Computed values

We ran LDA on lanthanum- and gallium-doped Pca2_1 ZrO2 with the two dopants on 3.12% and 3.12% of the cation sites respectively and 1.56% of the O sites vacant for charge compensation (no applied stress, one SQS realization with cell contents Zr30LaGaO63) (remark: not checked against measurements) and found that its Hill average of the bulk modulus, KH is 195 GPa and its polycrystalline shear modulus in the Hill approximation is 100 GPa.
We ran r2SCAN on orthorhombic Pca2_1 ZrO2 doped with Si on 3.12% of the cation sites, with uncompensated vacancies on 1.56% of the O sites (no applied stress, one SQS realization with cell contents Zr31SiO63) (remark: not checked against measurements) and found that its Hill average of the bulk modulus, KH is 190 GPa and its polycrystalline shear modulus in the Hill approximation is 97 GPa.
We ran r2SCAN+rVV10 on monoclinic (P21/c) Hf0.5Zr0.5O2 with Sc on 6.25% of the cation sites and W on 3.12% of the cation sites (stress-free, one quasi-random Zr15Hf14Sc2WO64 cell) (remark: not checked against measurements) and found that its Hill average of the bulk modulus, KH is 175 GPa and its polycrystalline shear modulus in the Hill approximation is 96 GPa.
We ran PBEsol on N-doped Pca2₁ Hf0.5Zr0.5O2 with N substituting on 3.12% of the anion sublattice and compensating O vacancies on 1.56% of O sites (no applied stress, one SQS realization with cell contents Hf16Zr16O61N2) (remark: not checked against measurements) and found that its Hill average of the bulk modulus, KH is 217 GPa and its polycrystalline shear modulus in the Hill approximation is 104 GPa.
We ran LDA on the polar Pca2₁ phase of Hf0.5Zr0.5O2 with 3.12 cat.% Te (no applied stress, one SQS realization with cell contents Zr16Hf15TeO64) (remark: not checked against measurements) and found that its Hill average of the bulk modulus, KH is 228 GPa and its polycrystalline shear modulus in the Hill approximation is 113 GPa.
We ran r2SCAN on polar orthorhombic (Pca21) ZrO2 with Cr on 6.25% of the cation sites and compensating vacancies on 1.56% of the O sites (no applied stress, one SQS realization with cell contents Zr30Cr2O63) (remark: not checked against measurements) and found that its Hill average of the bulk modulus, KH is 193 GPa and its polycrystalline shear modulus in the Hill approximation is 96 GPa.
When the polar Pca2₁ phase of HfO2 with 3.12 cat.% Sc and F on 1.56% of anion sites (no applied stress, one SQS realization with cell contents Hf31ScO63F) is calculated with r2SCAN+rVV10 (remark: not checked against measurements), the Hill average of the bulk modulus, KH is 227 GPa and the polycrystalline shear modulus in the Hill approximation is 120 GPa.
When the polar Pca2₁ phase of ZrO2 with 18.8 cat.% Ce (no applied stress, one SQS realization with cell contents Zr26Ce6O64) is calculated with r2SCAN (remark: not checked against measurements), the Hill average of the bulk modulus, KH is 201 GPa and the polycrystalline shear modulus in the Hill approximation is 90 GPa.
We ran r2SCAN+rVV10 on the tetragonal (P42/nmc) phase of HfO2 doped with Sm on 12.5% of cation sites, with 3.12% of the O sites vacant for charge compensation (no applied stress, one SQS realization with cell contents Hf28Sm4O62) (remark: not checked against measurements; the tetragonal cell is distorted, and is tetragonal only on average; nearer to cubic than to tetragonal) and found that its Hill average of the bulk modulus, KH is 216 GPa and its polycrystalline shear modulus in the Hill approximation is 75 GPa.
When Pca2_1 HfO2:Zr (75% of cation sites) with the dopants placed in successive adjacent cation planes perpendicular to the polar phase's c axis (variable-cell relaxation to zero stress, Zr24Hf8O64 supercell) is calculated with PBEsol (remark: not checked against measurements), the Hill average of the bulk modulus, KH is 212 GPa and the polycrystalline shear modulus in the Hill approximation is 106 GPa.
We ran HSE06 on polar orthorhombic (Pca21) ZrO2 with Zn on 3.12% of the cation sites and compensating vacancies on 1.56% of the O sites (no applied stress, one SQS realization with cell contents Zr31ZnO63) (remark: not checked against measurements) and found that its Hill average of the bulk modulus, KH is 199 GPa and its polycrystalline shear modulus in the Hill approximation is 101 GPa.
We ran HSE06 on Nb-doped polar orthorhombic (Pca2_1) Hf0.5Zr0.5O2 with Nb on 12.5% of the cation sites and compensating vacancies on 3.12% of the cation sites (no applied stress, one SQS realization with cell contents Zr14Hf13Nb4O64) (remark: not checked against measurements) and found that its Hill average of the bulk modulus, KH is 158 GPa and its polycrystalline shear modulus in the Hill approximation is 97 GPa.
We ran r2SCAN+rVV10 on HfO2:Si in the polar orthorhombic phase at 6.25% cation substitution, the dopants filling adjacent (010) cation planes in turn (variable-cell relaxation to zero stress, Hf30Si2O64 supercell) (remark: not checked against measurements; uncertain, as one strain is very soft) and found that its Hill average of the bulk modulus, KH is 203 GPa and its polycrystalline shear modulus in the Hill approximation is 91 GPa.
When monoclinic P21/c ZrO2 with 18.8% cation-site Tm doping and 4.69% of O sites vacant for charge compensation (no applied stress, one SQS realization with cell contents Zr26Tm6O61) is calculated with r2SCAN+rVV10 (remark: not checked against measurements; the monoclinic phase is strongly distorted), the Hill average of the bulk modulus, KH is 150 GPa and the polycrystalline shear modulus in the Hill approximation is 74 GPa.
When polar orthorhombic (Pca21) HfO2 with Ca on 3.12% of the cation sites and compensating vacancies on 1.56% of the O sites (no applied stress, one SQS realization with cell contents Hf31CaO63) is calculated with PBEsol (remark: not checked against measurements), the Hill average of the bulk modulus, KH is 214 GPa and the polycrystalline shear modulus in the Hill approximation is 106 GPa.
We ran LDA on the polar Pca2₁ phase of HfO2 with 12.5 cat.% Sn (no applied stress, one SQS realization with cell contents Hf28Sn4O64) (remark: not checked against measurements) and found that its Hill average of the bulk modulus, KH is 220 GPa and its polycrystalline shear modulus in the Hill approximation is 115 GPa.
We ran r2SCAN+rVV10 on monoclinic (P21/c) ZrO2 with Ca on 3.12% of the cation sites and compensating vacancies on 1.56% of the O sites (stress-free, one quasi-random Zr31CaO63 cell) (remark: not checked against measurements) and found that its Hill average of the bulk modulus, KH is 174 GPa and its polycrystalline shear modulus in the Hill approximation is 88 GPa.
When polar orthorhombic (Pca21) ZrO2 with Ba on 3.12% of the cation sites and Ta on 6.25% of the cation sites (stress-free, one quasi-random Zr29Ta2BaO64 cell) is calculated with HSE06 (remark: not checked against measurements), the Hill average of the bulk modulus, KH is 189 GPa and the polycrystalline shear modulus in the Hill approximation is 100 GPa.
When the polar orthorhombic Pca21 phase of HfO2 in which strontium replaces 6.25% of the cations, filling consecutive cation planes normal to c one at a time, and 3.12% of the oxygen atoms are removed for charge balance (variable-cell relaxation to zero stress, Hf30Sr2O62 supercell) is calculated with LDA (remark: not checked against measurements), the Hill average of the bulk modulus, KH is 212 GPa and the polycrystalline shear modulus in the Hill approximation is 100 GPa.
We ran r2SCAN+rVV10 on tetragonal P42/nmc ZrO2 co-doped with Ga on 3.12% of cation sites and F on 1.56% of anion sites (no applied stress, one SQS realization with cell contents Zr31GaO63F) (remark: not checked against measurements) and found that its Hill average of the bulk modulus, KH is 186 GPa and its polycrystalline shear modulus in the Hill approximation is 68 GPa.
We ran r2SCAN+rVV10 on polar orthorhombic (Pca21) ZrO2 with Yb on 6.25% of the cation sites and compensating vacancies on 1.56% of the O sites (no applied stress, one SQS realization with cell contents Zr30Yb2O63) (remark: not checked against measurements) and found that its Hill average of the bulk modulus, KH is 209 GPa and its polycrystalline shear modulus in the Hill approximation is 101 GPa.
We ran r2SCAN on polar orthorhombic (Pca21) Hf0.5Zr0.5O2 with Cr on 12.5% of the cation sites and compensating vacancies on 3.12% of the O sites (no applied stress, one SQS realization with cell contents Hf14Zr14Cr4O62) (remark: not checked against measurements) and found that its Hill average of the bulk modulus, KH is 179 GPa and its polycrystalline shear modulus in the Hill approximation is 93 GPa.
We ran LDA on gallium- and scandium-doped Pca2_1 ZrO2 with the two dopants on 6.25% and 6.25% of the cation sites respectively and 3.12% of the O sites vacant for charge compensation (no applied stress, one SQS realization with cell contents Zr28Ga2Sc2O62) (remark: not checked against measurements; the polar phase is strongly distorted; uncertain, as one strain is very soft) and found that its Hill average of the bulk modulus, KH is 177 GPa and its polycrystalline shear modulus in the Hill approximation is 69 GPa.
We ran LDA on the polar Pca2₁ phase of ZrO2 with 12.5 cat.% Ti (no applied stress, one SQS realization with cell contents Zr28Ti4O64) (remark: not checked against measurements; uncertain, as one strain is very soft) and found that its Hill average of the bulk modulus, KH is 204 GPa and its polycrystalline shear modulus in the Hill approximation is 105 GPa.
We ran r2SCAN on Hf0.5Zr0.5O2 (polar orthorhombic, Pca2_1) with Sc on 6.25% of cation sites and O-site vacancies of which 1.56% of O sites are compensating and 1.56% uncompensated (no applied stress, one SQS realization with cell contents Hf15Zr15Sc2O62) (remark: not checked against measurements) and found that its Hill average of the bulk modulus, KH is 206 GPa and its polycrystalline shear modulus in the Hill approximation is 103 GPa.
When polar orthorhombic (Pca21) HfO2 with Sc on 12.5% of the cation sites and Nb on 12.5% of the cation sites (stress-free, one quasi-random Hf24Sc4Nb4O64 cell) is calculated with HSE06 (remark: not checked against measurements), the Hill average of the bulk modulus, KH is 194 GPa and the polycrystalline shear modulus in the Hill approximation is 110 GPa.
We ran r2SCAN+rVV10 on polar o-ZrO2 co-doped on the cation sublattice with Zn (3.12%) and Mo (3.12%) (no applied stress, one SQS realization with cell contents Zr30ZnMoO64) (remark: not checked against measurements) and found that its Hill average of the bulk modulus, KH is 191 GPa and its polycrystalline shear modulus in the Hill approximation is 101 GPa.
When monoclinic (P21/c) HfO2 with C on 6.25% of the cation sites (stress-free, one quasi-random Hf30C2O64 cell) is calculated with r2SCAN+rVV10 (remark: not checked against measurements), the Hill average of the bulk modulus, KH is 209 GPa and the polycrystalline shear modulus in the Hill approximation is 96 GPa.
We ran r2SCAN+rVV10 on monoclinic P21/c Hf0.5Zr0.5O2 with 12.5% cation-site B doping and 3.12% of O sites vacant for charge compensation (no applied stress, one SQS realization with cell contents Hf14Zr14B4O62) (remark: not checked against measurements) and found that its Hill average of the bulk modulus, KH is 184 GPa and its polycrystalline shear modulus in the Hill approximation is 84 GPa.
When monoclinic P21/c ZrO2 with 18.8% cation-site Bi doping and 4.69% of O sites vacant for charge compensation (no applied stress, one SQS realization with cell contents Zr26Bi6O61) is calculated with r2SCAN+rVV10 (remark: not checked against measurements), the Hill average of the bulk modulus, KH is 138 GPa and the polycrystalline shear modulus in the Hill approximation is 72 GPa.
We ran PBEsol on polar o-HfO2 co-doped on the cation sublattice with Ca (6.25%) and Mo (6.25%) (no applied stress, one SQS realization with cell contents Hf28Ca2Mo2O64) (remark: not checked against measurements) and found that its Hill average of the bulk modulus, KH is 195 GPa and its polycrystalline shear modulus in the Hill approximation is 101 GPa.
We ran HSE06 on polar orthorhombic (Pca21) ZrO2 with Sr on 3.12% of the cation sites and Mo on 3.12% of the cation sites (stress-free, one quasi-random Zr30SrMoO64 cell) (remark: not checked against measurements) and found that its Hill average of the bulk modulus, KH is 165 GPa and its polycrystalline shear modulus in the Hill approximation is 90 GPa.